Calculated properties

RPBE on r²SCAN geometries gives vacancy-mediated Mn diffusion in Ni-Al compound Ni2Al3 (space group No. 164) (on Ni's site, paired with a vacancy of Ni) (remark: not checked against measurements) an impurity–vacancy binding energy (positive if attractive) of 0.13 eV.
rev-vdW-DF2 predicts that solid La(C5HMe4)3 (C5HMe4 has SMILES Cc1c(C)c(C)[cH-]c1C) (molecular crystal, space group R-3, 2 formula units per primitive cell, hypothetical packing copied from the Ce analogue) has a ρ_calc of 1.442 g/cm^3, a lattice constant a of 15.625 Å, a lattice constant c of 16.417 Å and a lowest optic mode frequency at the Brillouin-zone centre of 30 cm⁻¹.
transition-state theory on RPBE with r²SCAN+rVV10's prefactor predicts that an isolated Bi atom adsorbed at the B-type ledge of Cu(111) (triangular microfacet geometry) (remark: the same calculation in r2SCAN+rVV10 missed its lab check on barriers; only a scale, as the barrier is under 3 kT) has an intralayer hop rate per path on the terrace, 25 °C of 3.5e+11 s⁻¹, an intralayer hop rate per path on the terrace, 100 °C of 4.4e+11 s⁻¹, an intralayer hop rate per path on the terrace, 250 °C of 5.5e+11 s⁻¹ and an intralayer hop rate per path on the terrace, 400 °C of 6.3e+11 s⁻¹.
rev-vdW-DF2 gives the band of the C-C stretch of CH bonded to two C and Pt (mixed with the bend of CH bonded to two C and Pt; the higher in wavenumber of 2 such; one mode per cell) at the reacting site after the step Pt(MeCp)Me3 → C9H15Pt* + H* (Pt(MeCp)Me3 dissociates at a C-H bond of the ring's methyl) on Ir(111) with 0.25 ML of O in fcc hollows, (2×2) (1.0 nm² cell) (remark: not checked against measurements; the product may have lower forms) an out-of-plane IR intensity per cell of 2.0 km/mol.
PBE0-D3(BJ)/SMD//B3LYP-D4 with no outer waters gives the aqueous complexation reaction [V(H2O)6]³⁺ + H2PO4⁻ = [V(H2PO4)(H2O)5]²⁺ + H2O (ligand, in any protonation state: phosphate) (remark: the same calculation in ωB97M-V/SMD missed its lab check; the method's mean absolute error on like measurements is 10.0 log units) a log10 K_assoc at T = 25 °C of 12.1.
r2SCAN meta-GGA gives an O atom (bonded to 3 Ga; 2.69 Å from the defect) at an O vacancy holding one H (charge +1; as H on metal; the missing O was bonded to 4 Ga; nearest metals Ga at 1.9 Å, Ga at 2.2 Å, Ga at 2.3 Å, Ga at 2.5 Å and Ga at 3.3 Å) in amorphous oxide of In and Ga in the atomic ratio 1:5 (remark: not checked against measurements; a learned potential made the glass; without the cell's charged background, about 0.2 eV higher per unit of positive charge; with the core hole its sign may differ) an O 1s binding energy shift in the initial-state approximation, relative to the O mean in the pristine film of 0.70 eV and a change in the atom's initial-state O 1s binding energy on introducing the defect of -0.09 eV.
LAK on r²SCAN geometries predicts that an O atom (bonded to 2 In and 1 Ga; 3.99 Å from the defect) at interstitial H (charge -1; as H on metal; nearest metals In at 1.9 Å, Ga at 1.9 Å, Zn at 2.0 Å, Ga at 3.1 Å and Ga at 3.3 Å) in amorphous In-Ga-Zn oxide (In:Ga:Zn = 1:3:2) (remark: such values missed their lab check; a learned potential made the glass; usually not the lowest form at this charge) has a ¹⁷O quadrupole coupling constant (C_Q) of 5.37 MHz.
HSE06 hybrid DFT predicts that a pair made of Be replacing Al and Ca replacing Al in wurtzite AlN (space group No. 186) (in its lowest form at each charge) (remark: not checked against measurements) has a relaxation volume in charge state 0 of 6.2 Å^3, a slope of the defect formation energy versus biaxial strain in the (001) plane (tensile positive) for charge state 0 of -101 meV/%, a rate of change of the formation energy with uniaxial-stress tensile strain along [100], q = 0, lowest value over orientations of -106 meV/% and a strain sensitivity of the defect formation energy under [100] uniaxial tensile stress, signed maximum over orientations (q = 0) of 59 meV/%.
HSE06 on r²SCAN geometries predicts that a primary knock-on antimony atom in aluminum antimonide (AlSb) (space group No. 216) (bonded to 4 Al, 144-atom cell at 0 K, kicked along [0.32 -0.48 1], 26° from pointing at a bonded neighbour, on a line that passes 1.2 Å from the Al atom 2.4 Å ahead, one trajectory after a recoil of 14.3 eV) (remark: not checked against measurements) has an E_stored (relaxed defect configuration) of 4.93 eV.
PBE0-D3(BJ) on r²SCAN+rVV10 geometries gives the reaction Nb-O + NH3 → Nb-NH2 + H-O of one molecule with one Nb-O bond in a-Nb2O5 (at one 3.39 Å bond picked for a low transition state, with the attacked Nb bonded to 5 O, and the leaving O to 2 Nb at angles of 113° and 134° to the bond) (remark: a learned potential made the glass) a calculated Eg(Γ) before the molecule arrives of 5.04 eV and a calculated cell bandgap at the Γ point with the molecule adjacent, prior to reaction of 4.94 eV.
r2SCAN meta-GGA gives the F–vacancy complex in Re (space group No. 194) (F next to 3 Re) (remark: rough, from a coarse k-mesh) a defect relaxation volume of 0.0 Å^3.
r²SCAN+rVV10 predicts that the reaction N-H* + N-Al(NH2)2* → (N)2Al(NH2)* + NH3 (condensation; following N-H* + AlMe3 → N-AlMe2* + CH4 and then N-AlMe2* + NH3 → N-AlMe(NH2)* + CH4 and then N-AlMe(NH2)* + NH3 → N-Al(NH2)2* + CH4; the grafted Al is bonded to one N and two NH2 of the surface) on β-Si3N4(0001) surface with 6.0 NH2/nm² and 6.0 NH/nm² (1.50 nm² cell) (remark: not checked against measurements) has an activation energy of 0.59 eV and a reverse barrier height measured from the adsorbed product state of 0.07 eV.
rev-vdW-DF2 gives B at a subsurface interstitial site of W(100) (1.2 B atoms/nm², most stable site up to 2.15 Å deep) (remark: a host atom moved far off its site) a maximum host-atom displacement Δr_max of 1.49 angstrom and an E_strain(host) of 2.06 eV.
DFT (PBEsol) predicts that the band of the umbrella of CH3 bonded to C (3 modes per cell) at the reacting site after the step Si-H* + Hf(NEtMe)4 → Si-Hf(NEtMe)3* + HNEtMe on Si0.5Ge0.5(100)-(2×1) with the single dangling bond of every dimer atom passivated by H (1.2 nm² cell) (remark: one random arrangement of the alloy; the product may have lower forms) has a harmonic vibrational frequency (intensity-weighted average) of 1325 cm⁻¹.
r²SCAN-D4/SMD//B3LYP-D4 gives the Si(GeH3)3-H cluster modelling SiGe, with its Si-H bond oxidized by H2O2 + HCl in aqueous solution (3 further explicit waters, etchant at 1 mol/L, its parts already together, one-step oxidation) (remark: this method missed its lab check) an activation free energy at 25 °C (largest rise from the reactants or any earlier minimum) of 83.6 kJ/mol and a decadic logarithm of the Eyring–Polanyi rate per bond in s⁻¹ at 25 °C with the pre-formed etchant complex at 1 mol dm⁻³ of -1.9.
r²SCAN-D4//ωB97X-D3(BJ) gives the gas-phase ligand exchange VOCl3 + Al(N(CH3)2)3 → VO(N(CH3)2)Cl2 + Al(N(CH3)2)2Cl (remark: not checked against measurements) an enthalpy of reaction at 298 K of -100.0 kJ/mol.
HSE06 on r²SCAN geometries gives an H atom (of a hydroxyl; nearest O at 0.994 and 1.66 Å; its O has Zn at 1.99 Å (which has 5 O), Zn at 2.03 Å (4 O), In at 2.57 Å (4 O)) at interstitial H (charge -1; as a hydroxyl; nearest metals Zn at 2.4 Å, Zn at 2.4 Å, Zn at 2.7 Å, Zn at 2.7 Å and Zn at 3.0 Å) in amorphous In-Zn oxide (In:Zn = 1:5) (remark: such values missed their lab check, which had only other elements; a learned potential made the glass; it may ionize in a larger cell; metals trap two of the electrons, and in HSE06 such forms are almost never as stable as charge +1; includes a lasting rearrangement of the glass) a ²H quadrupolar coupling constant (C_Q) of 0.208 MHz and an EFG asymmetry parameter η of 0.08.
PBEsol on HSE06 geometries predicts that a pair made of Au at a substitutional site and Se at a substitutional site in c-Si (charge 0, spin 1/2, about Cs symmetry, nucleus: Si with 4 Si at 2.32 to 2.36 Å, 3.84 Å from the atom with the most spin, mean of 2 alike) (remark: not a gapped ground state in this method; sensitive to the k-mesh; the isotropic part lacks core polarization) has an A_iso(²⁹Si) of -18.2 MHz and a ²⁹Si anisotropic HFCC A_aniso (A∥ = A_iso + 2A_aniso) of -2.11 MHz.
r²SCAN+rVV10 predicts that the removal of one surface atom as Mo(g) on Mo(211) surface carrying 12.4 adsorbed sulfur atoms per nm², with no termination before adsorption (0.97 nm² cell) (remark: not checked against measurements; a rebuilt layer, which a real surface needn't reach; an upper bound; r2SCAN+rVV10's magnetism here may be an artefact) has a removal energy at the easiest site found, with any ligands taken from the surface of 6.25 eV.
r²SCAN+rVV10 on r²SCAN geometries predicts that Rh interstitial in a-Ge2As3Se5 (charge +2, Fermi level at mid-gap, mean over cells' lowest sites) (remark: not checked against measurements; a learned potential made the glass; the guest binds to a flaw of the glass in some cells; charge or spin leaves the guest in some cells; an electronic state is unsure; the glass settled further in some cells) has an insertion energy relative to bulk Rh of 0.73 eV and an incorporation energy relative to an isolated Rh atom of -5.06 eV.
PBE0-D3(BJ)//ωB97X-D3(BJ) predicts that Mo(N(CH3)2)4 + N2H4 → Mo(N(CH3)2)3(NH2NH) + HN(CH3)2 (gas phase) (remark: the same calculation in ωB97M-V missed its lab check on transition metals' reaction enthalpies) has an enthalpy of reaction at 298 K of 4.0 kJ/mol.
r²SCAN+rVV10 predicts that a single Mo adatom on two layers of pseudomorphic Ti on Ta(110) (remark: this method missed its lab check on metal adatoms; the added element's arrangement is assumed) has an adsorption energy relative to the free atom (negative = bound) of -4.107 eV.
PBEsol on rescaled r²SCAN geometries (VASP) gives Au on Ag's site at the coherent twin boundary on (111) in Ag (space group Fm-3m) (remark: not checked against measurements) an E_seg at the site nearest the fault plane, negative for binding of 0.004 eV and an E_seg at the most stable site near the fault, negative for binding of 0.001 eV.
r²SCAN+rVV10 predicts that Pt_1 on Nb(100) has a nearest-neighbour distance to Nb at the preferred adsorption site of 2.68 angstrom, a vertical distance above the outermost atom of the clean surface, at the minimum-energy site of 1.54 angstrom, a Bader charge in the most favourable adsorption site of -1.24 e and an abs(ms) of the adatom from Hirshfeld partitioning, lowest-energy adsorption site of 0.00 Bohr magnetons.
HSE06 on r²SCAN geometries gives InN (space group P6_3mc) doped with 8.9×10²⁰ cm⁻³ of Si replacing 2.78% of the In atoms (periodic array of neutral dopants, at the undoped r2SCAN lattice, no spin-orbit coupling) (remark: this method missed its lab check) a calculated ΔEg on doping (host-like band edges) of -0.079 eV.
B3LYP-D4/C-PCM gives the second intermediate in the aqueous cleavage of the Si-N bond of Si(SiH3)2(NH2)-NHSiH3 (a cluster model of silicon-rich nitride) by water (helped by H3PO4) (3 further explicit waters, etchant at 1 mol/L, associative path; at this point: adduct) a Si–N distance to the leaving group of 2.095 angstrom, a length of the new Si-O bond of 1.678 angstrom and a ∠(new ligand–central atom–leaving group) of 86 deg.
HSE06 hybrid DFT gives C on O's site next to La on Al's site in alpha-Al2O3 (space group R-3c) (charge -1, spin 1/2, about C1 symmetry, nucleus: O with 4 Al at 1.84 to 2.04 Å, 2.68 Å from the atom with the most spin) an oxygen-17 hyperfine interaction tensor eigenvalue closest to zero of -16.8 MHz, an intermediate-magnitude principal value of the ¹⁷O hyperfine tensor of -16.8 MHz, a largest-magnitude principal value of the ¹⁷O hyperfine tensor of -34.4 MHz and a core-polarization contribution to the ¹⁷O isotropic hyperfine coupling constant of 4.37 MHz.
r2SCAN meta-GGA gives vacancy-mediated In diffusion in Hf (space group No. 194) (on Hf's site, paired with a vacancy of Hf) (remark: not checked against measurements) an in-plane migration barrier, (001) plane of 1.10 eV, an upper bound on the migration barrier for three-dimensional diffusion of 1.13 eV, a highest transition-state energy among the impurity hops, referenced to the ground-state impurity–vacancy complex of 1.10 eV and an impurity–vacancy binding energy (positive if attractive) of 0.12 eV.
PBEsol ΔSCF on r²SCAN+rVV10 geometries gives a C atom (in C2H6GaO; bonded to 3 H and C) of the adsorbed product of the step O-GaEt2* + H2O → O-GaEt(OH)* + C2H6 (earlier: GaEt3 binds at O-H and loses Et as C2H6) on a-InGaZnO4 (6.9 OH/nm²) (coverage 0.86 per nm²) (remark: not checked against measurements; one small patch, and a learned potential made the glass; the surface is metastable, as it has a lower form; the product may have lower forms) a C 1s chemical shift ΔEb against C with 3 H and one C as neighbours in triethylgallium vapour of -0.78 eV.
rev-vdW-DF2 predicts that C on S's site beside C on S's site across the layer in free-standing monolayer 2H-WS2 (remark: a lower bound, as the guest's own compounds aren't counted; not checked against measurements) has a zero-charge formation energy under tungsten-rich conditions, with carbon from graphite of 4.44 eV and a zero-charge formation energy under sulfur-rich conditions, with carbon from graphite of 6.93 eV.
r2SCAN meta-GGA gives an O atom (bonded to 1 In and 2 Ga; 3.08 Å from the defect) at an O vacancy (charge 0; the missing O was bonded to 3 Ga; nearest metals Ga at 1.4 Å, Ga at 1.6 Å, Ga at 2.3 Å, In at 3.2 Å and In at 3.7 Å) in amorphous oxide of In and Ga in the atomic ratio 1:2 (remark: not checked against measurements; a learned potential made the glass; includes a lasting rearrangement of the glass; with the core hole its sign may differ) an O 1s binding energy shift in the initial-state approximation, relative to the O mean in the pristine film of 0.08 eV and a change in the atom's initial-state O 1s binding energy on introducing the defect of -0.09 eV.
r2SCAN meta-GGA gives RuSi (space group Pm-3m) (in tension along [221], other stresses relaxed) (remark: past the first instability in r2SCAN) a true tensile stress at 22.5% strain of 22.7 GPa, a true tensile stress at 25% strain of 22.6 GPa, a true tensile stress at 27.5% strain of 22.3 GPa and a true tensile stress at 30% strain of 21.9 GPa.